First-principles data

## HfZrO4 [Cmmm], Co on Zr's site
hybrid DFT (HSE06) results
remark: less sure for a partly filled d or f shell; the host's gap may be too narrow; this method missed its lab check
(0/1−) thermodynamic transition level above the valence band edge: 0.60 eV
(0/1−) thermodynamic transition level below the conduction band edge: 4.71 eV
(1−/2−) thermodynamic transition level above the valence band edge: 1.89 eV
(1−/2−) thermodynamic transition level below the conduction band edge: 3.43 eV